Simulation summary

Within r2SCAN and r2SCAN+rVV10, Mg2Ga2S5 in P-3m1 is found to have a highest polar longitudinal frequency of 472 cm-1.
Within HSE06 with spin–orbit coupling, holes in Ba2Bi2S5 in C2/m is found to have a Seebeck coefficient at 900 K (doping 1e+18 per cm³) of 700 μV/K, a Seebeck coefficient at 900 K (doping 1e+19 per cm³) of 507 μV/K, a Seebeck coefficient at 900 K (doping 1e+20 per cm³) of 315 μV/K and a Seebeck coefficient at 900 K (doping 1e+21 per cm³) of 146 μV/K.
YNi2Cu3 in P6/mmm was studied in DFT (r2SCAN), where its electron phonon coupling lambda equals 0.14, its three lowest branches share of lambda equals 27 %, its superconducting temperature equals 0.00 K, its superconducting temperature anisotropic equals 0.00 K, its Sommerfeld coefficient with phonon enhancement equals 5.0 mJ/(K² mol of formula units) and its states of both spins at Fermi level equals 0.31 per eV per atom.
Within r2SCAN with spin–orbit coupling, ordered Hg0.5Cd0.5O in C2/m (remark: The undoped crystal's own electrons and holes change the coefficient by 10 μV/K or more up to 10¹⁸ per cm³ at 900 K, and the second set's often at heavier doping and lower temperature too. Those values hang on the gap, and on giving electrons and holes the same relaxation time. r2SCAN usually makes a gap too narrow. HSE06 gives these bands a gap of 1.97 eV) is found to have a undoped Seebeck coefficient with scattering by density of states (600 K) of -824 μV/K and a undoped Seebeck coefficient with scattering by density of states (900 K) of -547 μV/K.
Sc3MoO6 in R-3 (at 600 K) was studied in r2SCAN+U, where its lattice thermal conductivity (a) equals 6.0 W/(m K), its lattice thermal conductivity (b) equals 6.0 W/(m K) and its lattice thermal conductivity (c) equals 6.2 W/(m K).
Within DFT (r2SCAN), langasite-type BTGS (at T = 600 K) is found to have a frequency below which heat is carried in 100 nm grains (50%) of 48 cm-1 and a frequency below which heat is carried in 100 nm grains (90%) of 209 cm-1.
Within DFT (r2SCAN), NaSr2AlP3 in C2/m is found to have a rms displacement along one axis at 298 K (Na) of 0.163 Å, a rms displacement along one axis at 298 K (Sr) of 0.104 Å, a rms displacement along one axis at 298 K (Al) of 0.089 Å and a rms displacement along one axis at 298 K (P) of 0.096 Å.
cryolite-type sodium hexafluoroferrate was studied in r2SCAN+U, where its energy above hull equals 0.0 meV/atom and its density equals 3.22 g/cm³.
Within r2SCAN with spin–orbit coupling, holes in phospham in P212121 is found to have a Seebeck coefficient at 300 K (doping 1e+18 per cm³) of 542 μV/K, a Seebeck coefficient at 300 K (doping 1e+19 per cm³) of 346 μV/K, a Seebeck coefficient at 300 K (doping 1e+20 per cm³) of 162 μV/K and a Seebeck coefficient at 300 K (doping 1e+21 per cm³) of 46 μV/K.
cubic Laves phase ThMg2 was studied in DFT (r2SCAN), where its superconducting gap equals 0.26 meV, its gap spread equals 53 %, its London penetration depth equals 69 nm, its coherence length equals 200 nm, its Sommerfeld coefficient with phonon enhancement equals 9.3 mJ/(K² mol of formula units) and its states of both spins at Fermi level equals 0.79 per eV per atom.
Within DFT (r2SCAN), aluminate sodalite Ca4Al6O12Te (at T = 600 K) is found to have a lattice thermal conductivity of 1.6 W/(m K), an isotopically pure lattice thermal conductivity of 1.7 W/(m K), a lattice thermal conductivity in 100 nm grains of 1.5 W/(m K), a lattice thermal diffusivity of 0.73 mm²/s, an isochoric heat capacity of 2.23 MJ/(m³ K) and a heat capacity weighted anharmonic linewidth percent of frequency of 7.1.
Within DFT (r2SCAN), LaRh2P2 in P4/nmm is found to have a resistivity rise at 300 K of 0.38 % per K, a resistivity at 77 K of 7.3 μΩ cm, a resistivity of 8nm wire along best of three axes at 300 K of 62 μΩ cm, a current weighted mean free path at 300 K of 3.8 nm, a Drude lifetime at 300 K of 8.0 fs and an electronic thermal conductivity by Wiedemann Franz at 300 K of 13 W/(m K).
Sc5Sb3S in P63/mcm was studied in DFT (r2SCAN), where its vibrational free energy (50 K) equals 32 meV/atom, its vibrational free energy (100 K) equals 28 meV/atom, its vibrational free energy (200 K) equals 10 meV/atom, its vibrational free energy (298 K) equals -19 meV/atom, its vibrational free energy (600 K) equals -150 meV/atom and its vibrational free energy (1000 K) equals -383 meV/atom.
Within r2SCAN with spin–orbit coupling, conduction electrons in Ba2GaGeN in P21/m (remark: The undoped crystal's own electrons and holes change the coefficient by 10 μV/K or more up to 10¹⁹ per cm³ at 300 K, up to 10²⁰ at 600 K and up to 10²⁰ at 900 K, and the second set's often at heavier doping and lower temperature too. Those values, of which some even have their sign reversed, hang on the gap, and on giving electrons and holes the same relaxation time. r2SCAN usually makes a gap too narrow. HSE06 gives these bands a gap of 0.37 eV) is found to have a Seebeck coefficient at 600 K (doping 1e+18 per cm³) of 74 μV/K, a Seebeck coefficient at 600 K (doping 1e+19 per cm³) of 29 μV/K, a Seebeck coefficient at 600 K (doping 1e+20 per cm³) of -154 μV/K and a Seebeck coefficient at 600 K (doping 1e+21 per cm³) of -59 μV/K.
Within DFT (r2SCAN), calcium pyroniobate in C2/m (at T = 600 K) is found to have a median free path (heat carriers) of 12 nm, a median speed (heat carriers) of 3.1 km/s and a median lifetime (heat carriers) of 3.6 ps.
Within DFT (r2SCAN), La2MgO4 in I4/mmm is found to have a strongest Raman line of 435 cm-1, a strongest Raman line percent of area of 53, a strongest Raman line efficiency of 170 ×10⁻⁹ per cm per sr, a total Raman efficiency of 320 ×10⁻⁹ per cm per sr and a mean electronic permittivity of 4.52.